Q: What does LAK give for ScV2B6 in P6/mmm (P6/mmm order with 42% unlike pairs) (remark: doubtful: it includes the strain energy of another functional's geometry)?
A: The energy relative to the P6/mmm order with 50% unlike pairs is -19.33 meV/atom.